We ran r²SCAN on Os3IrB4 in P-6m2 (no spin) and found that its shear modulus is 193 GPa and its Young's modulus is 491 GPa.
When FeCoAl4 in P4/mmm is calculated with r²SCAN, the shear modulus is 110 GPa and the Young's modulus is 265 GPa.
We ran r²SCAN+rVV10 on Mg2CdBi2 in P-3m1 and found that its shear modulus is 6 GPa and its Young's modulus is 16 GPa.
We ran r²SCAN on AgGa3As2Se2 in P-4m2 and found that its shear modulus is 28 GPa and its Young's modulus is 74 GPa.
When W2MnB2 in Cmmm is calculated with r²SCAN, the shear modulus is 199 GPa and the Young's modulus is 480 GPa.
We ran r²SCAN on cubic barium bismuthate in Fm-3m and found that its shear modulus is 61 GPa and its Young's modulus is 156 GPa.
We ran PBEsol on Co2AlS4 in Fd-3m and found that its shear modulus is 54 GPa and its Young's modulus is 141 GPa.
We ran r²SCAN on Mo2Be6C5 in R-3m and found that its shear modulus is 248 GPa and its Young's modulus is 565 GPa.
When AIS in Pna21 is calculated with r²SCAN, the shear modulus is 15 GPa and the Young's modulus is 41 GPa.
We ran r²SCAN on silver orthovanadate in P212121 and found that its shear modulus is 10 GPa and its Young's modulus is 27 GPa.
When trinickel silicide in Pm-3m is calculated with r²SCAN, the shear modulus is 117 GPa and the Young's modulus is 303 GPa. In experiments on Ni3Si (Pm-3m), the Young's modulus is 139.3 GPa.
When PrPtPb in F-43m is calculated with PBEsol, the shear modulus is 8 GPa and the Young's modulus is 22 GPa.